Computed values

Within PBE+D3, sodium arsenide (Na3As) (space group Fm-3m) is found to have a lowest optical phonon at the zone centre (negative if imaginary) of 93.96 cm⁻¹.

Ca2ZrPbO6 (calcium zirconium lead oxide) (space group P4/mmm) was studied in LDA, where its lowest optical phonon at the zone centre (negative if imaginary) equals -244.1 cm⁻¹, its mean electronic relative permittivity equals 4.788, its long-wavelength refractive index (mean over directions) equals 2.188 and its birefringence (extraordinary less ordinary index) equals -0.021.

Within LDA, half-Heusler MgNiBi (space group F-43m) (at 1 GPa) is found to have a lowest optical phonon at the zone centre (negative if imaginary) of 166.6 cm⁻¹.

Within MACE-MPA-0 (machine-learned potential), gamma-titanium monohydride (space group P42/mmc) (+2.4% biaxial strain in the (001) plane, other dimensions held) is found to have a lowest optical phonon at the zone centre (negative if imaginary) of 155.3 cm⁻¹.

Within PBEsol, sinoite (disilicon dinitride oxide) (-3.6% biaxial strain in the (010) plane) is found to have a lowest optical phonon at the zone centre (negative if imaginary) of 200.5 cm⁻¹.

Within PET-OMAD-S+D3(BJ) (machine-learned potential), In2SeS (space group R3m) is found to have a lowest optical phonon at the zone centre (negative if imaginary) of 34.26 cm⁻¹.

TaMoN2 (tantalum molybdenum nitride) (space group P-3m1) was studied in PBE, where its lowest optical phonon at the zone centre (negative if imaginary) equals 162.3 cm⁻¹.

Within PBEsol, PtInAl intermetallic (space group F-43m) (+3.6% biaxial strain in the (001) plane) is found to have a lowest optical phonon at the zone centre (negative if imaginary) of 147.1 cm⁻¹.